r2SCAN+rVV10 gives GeNb2Ni2Si (P4mm) a ΔH_f of -0.62 eV atom⁻¹.